First-principles data

- monoclinic ZrO2, germanium-silicon pair (GeZr–SiZr), charge-state-specific ground-state geometry: HSE06 (remark: not checked against measurements) lowest principal value of the elastic dipole (positive if it expands the crystal) (charge -2, Fermi level at the valence band top) 7.6 eV, middle principal value of the elastic dipole (positive if it expands the crystal) (charge -2, Fermi level at the valence band top) 15.5 eV, highest principal value of the elastic dipole (positive if it expands the crystal) (charge -2, Fermi level at the valence band top) 21.3 eV
- 4H-SiC [P63mc, hexagonal], oxygen-titanium pair (OC–TiSi), 4H polytype, charge -1, spin 1/2, on the hexagonal site of C and the quasi-cubic site of Si, about Cs symmetry, nucleus: C with 3 Si at 1.84 to 1.86 Å and 1 Ti at 2.30 Å, 2.3 Å from the atom with the most spin: HSE06 isotropic ¹³C hyperfine coupling a -11.6 MHz, axial ¹³C hyperfine coupling b (A∥ = a + 2b) -0.58 MHz, net spin on the atom (in its Voronoi cell) 0.007 electrons, net s spin on the atom (in its PAW sphere) -0.002 electrons, net p spin on the atom (in its PAW sphere) -0.005 electrons
- interstitial H in amorphous In-Sn oxide (In:Sn = 5:1), 155-atom sample no. 2, Fermi level at the conduction band minimum, against ½H2: HSE06 (remark: a learned potential made the glass; not checked against measurements; corrected for the glass's own relaxation) formation energy at the most stable site (charge +1) -1.86 eV
- NiCl2(ads) → NiCl(ads) + Cl(ads) on NiSi2(111) (Si termination, Si precoverage 15.6 nm⁻²), surface cell area 1.15 nm²: harmonic transition-state theory on optB88-vdW//rev-vdW-DF2 (remark: the same calculation in rev-vdW-DF2 missed its lab check on clean surfaces' barriers; an adsorbed state may be short-lived) log10 of the backward rate constant in s⁻¹ (300 °C, per site at unit coverages) 8.8